formula, symmetry, functional, result
TaMo2O8, Cm, r2SCAN+U, Ta-projected ⟨ω_ph⟩ 180 cm^-1; Mo-projected ⟨ω_ph⟩ 290 cm^-1; O-projected ⟨ω_ph⟩ 435 cm^-1
BaSiZn, "P6_3/mmc, #194", r2SCAN, Ba-projected ⟨ω_ph⟩ 79 cm^-1; Zn-projected ⟨ω_ph⟩ 132 cm^-1; Si-projected ⟨ω_ph⟩ 222 cm^-1
CGaHf3, "Cmcm, #63", r2SCAN, Hf-projected ⟨ω_ph⟩ 130 cm^-1; Ga-projected ⟨ω_ph⟩ 167 cm^-1; C-projected ⟨ω_ph⟩ 552 cm^-1
MAX-phase CGeTi2, -, r2SCAN, Ti-projected ⟨ω_ph⟩ 283 cm^-1; Ge-projected ⟨ω_ph⟩ 145 cm^-1; C-projected ⟨ω_ph⟩ 596 cm^-1
ZrGeTeSe3, Cmc21, r2SCAN+rVV10, Zr-projected ⟨ω_ph⟩ 180 cm^-1; Ge-projected ⟨ω_ph⟩ 168 cm^-1; Te-projected ⟨ω_ph⟩ 109 cm^-1; Se-projected ⟨ω_ph⟩ 146 cm^-1
CuSr, "P6_3/mmc, #194", r2SCAN+rVV10, Sr-projected ⟨ω_ph⟩ 93 cm^-1; Cu-projected ⟨ω_ph⟩ 126 cm^-1
Ag6SbF12, R-3, r2SCAN, average phonon frequency 197 cm^-1; Debye temperature θ_D from the average phonon frequency 379 K; largest gap in the vibrational density of states (VDOS) 172 cm^-1; zero-point energy 36.7 meV/atom; c_V(298 K) 0.427 J g⁻¹ K⁻¹
CuGaO4Rh, "P4_122, #91", r2SCAN, Cu-projected ⟨ω_ph⟩ 145 cm^-1; Ga-projected ⟨ω_ph⟩ 228 cm^-1; Rh-projected ⟨ω_ph⟩ 259 cm^-1; O-projected ⟨ω_ph⟩ 474 cm^-1